r²SCAN run on β-Si3N4(0001):NH2,NH (6.0 and 6.0 nm⁻²) with 0.7 nm⁻² HF then added, recoil ejection of SiF(NH2) from the surface, SiF(NH2) with 2 Si-N bonds to the surface given a translational kick straight out along the normal, its Si starting 1.57 Å under the highest atom, in a 1.50 nm² cell at 0 K (remark: not checked against measurements) finished: frozen-atom removal energy (to take neutral SiF(NH2) far away with every atom frozen) = 8.57 eV
RPBE on r2SCAN geometries run on initially adsorbate-free Al(110) slab with Cl added at an areal density of 8.9 nm⁻², recoil ejection of AlCl2 from the surface, AlCl2 with 2 Al-Cl bonds to the surface given a translational kick straight out along the normal, its Al starting 1.66 Å under the highest atom, in a 0.90 nm² cell at 0 K (remark: the same calculation in r2SCAN missed its lab check on differences between elements' cohesive energies) finished: frozen-atom removal energy (to take neutral AlCl2 far away with every atom frozen) = 2.75 eV
r2SCAN+rVV10 on r2SCAN geometries run on hydroxylated α-Al2O3(0001), with 15.3 bridging OH per nm², then modified (added HCl: 0.7 per nm²), recoil ejection of Cl from the surface, kick along the outward normal to the Cl atom, which has no covalent bonds to the surface and is outermost, 1.37 nm² cell at 0 K (remark: not checked against measurements; it's an ion on the surface but leaves neutral, so this includes moving an electron) finished: frozen-atom removal energy (to take neutral Cl far away with every atom frozen) = 5.57 eV